First-principles data

r2SCAN predicts that cubic Laves phase LaNi2 (remark: metallic, and in good metals electrons carry most of the heat) has an electronic thermal conductivity from the Wiedemann–Franz law at 300 K of 22 W/m-K, a K/μ of 3.64, a longitudinal wave velocity of 4.15 km s⁻¹, a v_t of 1.86 km s⁻¹, a Debye velocity of 2.10 km s⁻¹, a Debye temperature of 247 K and a minimum phonon thermal conductivity of 0.68 W/m-K. r2SCAN predicts that Pd2NiAl (I4/mmm) has a resistivity–mean free path product along the worst axis of 14.8 ×10⁻¹⁶ Ω m². r2SCAN gives Na2Hg(CO3)2 (R-3) an elastic stiffness C11 of 105 GPa, an elastic stiffness C12 of 57.6 GPa, an elastic stiffness C13 of 40.3 GPa, an elastic stiffness C33 of 91.2 GPa, an elastic stiffness C44 of 7.1 GPa and an elastic stiffness C14 of 0.2 GPa. r²SCAN+rVV10 predicts that Rb3PaSb3Se8 (R-3m) has an E_hull of 51 meV per atom, an E_coh of 3.58 eV per atom, a ρ of 5.06 g/cm³ and a ΔH_f (incl. SOC) of -0.945 eV per atom. r²SCAN shifted to the HSE06 gap gives Ti(SeO3)2 (P2_1/c) a photon energy hν at the 1 per micron onset of direct absorption of 4.18 eV, a computed offset of the absorption onset above the band gap of 0.15 eV, a photon energy hν at the 10 per micron onset of direct absorption of 4.28 eV, an α_dir(589 nm) of 0.00 per μm and a theoretical maximum power conversion efficiency of a 0.5 μm thick solar cell from direct absorption of 0.0 %. r2SCAN predicts that SrPdO(AsO4) (C2/c) has an avg. Bader charge (Sr) of 1.69 e, an avg. Bader charge (Pd) of 1.26 e, an avg. Bader charge (As) of 2.77 e and an avg. Bader charge (O) of -1.15 e. r2SCAN gives ScNi5Al4 (P4/mmm) a plasma energy of 5.72 eV, a √⟨v_F²⟩ of 5.37 ×10⁵ m/s, an interconnect figure of merit ρλ of 8.72 ×10⁻¹⁶ Ω m², an ω_p,min of 4.48 eV, a Drude plasma energy (maximum over directions) of 6.25 eV and a resistivity–mean free path product along the best axis of 7.60 ×10⁻¹⁶ Ω m². r2SCAN gives URuS3 (Pnma) an average Bader volume of U of 18.1 Å3, an average Bader volume of Ru of 14.4 Å3 and an average Bader volume of S of 19.7 Å3. r2SCAN predicts that SrRhGa3 (P6_3/mmc) has a density of electronic states at ε_F of 0.58 per eV per atom. r²SCAN+rVV10 predicts that La8Ge3SbTe4 (R-3m) has an ε_2 at 0.5 eV excluding the intraband (Drude) term of 0.57, an ε_2 at 0.75 eV excluding the intraband (Drude) term of 2.3, an ε_2 at 1 eV excluding the intraband (Drude) term of 7.7, an ε_2 at 1.25 eV excluding the intraband (Drude) term of 9.9, an ε_2 at 1.5 eV excluding the intraband (Drude) term of 10 and an ε_2 at 2 eV excluding the intraband (Drude) term of 7.3. r2SCAN predicts that Mg2Pd5Ag (Pbam) has a plasma energy of 4.75 eV, a √⟨v_F²⟩ of 4.71 ×10⁵ m/s, an interconnect figure of merit ρλ of 12.3 ×10⁻¹⁶ Ω m², an ω_p,min of 4.67 eV, a Drude plasma energy (maximum over directions) of 4.86 eV and a resistivity–mean free path product along the best axis of 10.8 ×10⁻¹⁶ Ω m². HSE06 gives RbBrF6 (R-3) a computed direct band gap of 5.26 eV, a computed band gap including spin-orbit coupling of 5.01 eV and a computed smallest direct gap including spin–orbit coupling (SOC) of 5.04 eV.